{"formula": "4H-silicon carbide", "sg": "P6_3mc, hexagonal", "case": "complex formed by a Ga substitutional on Si and an As substitutional on Si, ground-state structure at each charge state q", "xc": "HSE06", "remark": "not checked against measurements", "formation energy relative to the unstrained crystal at -1.5% hydrostatic volume strain, defect charge 0 [meV]": 136, "formation energy relative to the unstrained crystal at +1.5% hydrostatic volume strain, defect charge 0 [meV]": -132, "change in defect formation energy at -2% biaxial strain in the (001) plane for charge state 0 [meV]": 329, "change in defect formation energy at +2% biaxial strain in the (001) plane for charge state 0 [meV]": -313, "ΔE_form (-1% strain, uniaxial stress ∥ [100], q = 0, most stable orientation) [meV]": 62, "ΔE_form (+1% strain, uniaxial stress ∥ [100], q = 0, most stable orientation) [meV]": -65}